First-principles data

Task: estimate the r2SCAN on HSE06 geometries result for Pd on Hf's site in monoclinic HfO2 (space group P21/c) (charge +1, spin 1/2, about C1 symmetry, nucleus: O with 3 Hf at 2.03 to 2.16 Å, 2.94 Å from the atom with the most spin) (remark: in a test radical the isotropic part was over 25% off the all-electron value).
Answer: isotropic part of the ¹⁷O hyperfine tensor -6.42 MHz and ¹⁷O anisotropic HFCC A_aniso (A∥ = A_iso + 2A_aniso) -7.00 MHz

Q: What does PBEsol on HSE06 geometries give for a complex of substitutional Mg on the Al site and an Al-site vacancy in theta-aluminium oxide (space group C2/m) (charge -1, spin 3/2, on the Al site with 4 O at a mean 1.77 Å and the Al site with 6 O at a mean 1.93 Å, about Cs symmetry, nucleus: O with 2 Al at 1.90 Å, with the most spin) (remark: the ground state is unsure)?
A: The isotropic part of the ¹⁷O hyperfine tensor is -9.60 MHz, the ¹⁷O anisotropic HFCC A_aniso (A∥ = A_iso + 2A_aniso) is -36.7 MHz, the oxygen-17 quadrupole coupling constant (QCC) is -12.4 MHz and the site spin magnetisation (Voronoi-cell integration) is 0.756 electrons.